* Mg2BrI3 (Pm): HSE12 calculated largest energy gap near the Fermi level 4.821 eV, calculated gap between the highest occupied and lowest unoccupied levels 4.821 eV
* Ga<sub>3</sub>Al<sub>4</sub>As<sub>7</sub> (Imm2), Sn-for-As substitution (site 2 of 4), sublattice concentration 1/14: HSE06 hybrid DFT calculated largest energy gap near the Fermi level 0.934 eV, calculated gap between the highest occupied and lowest unoccupied levels 0.000 eV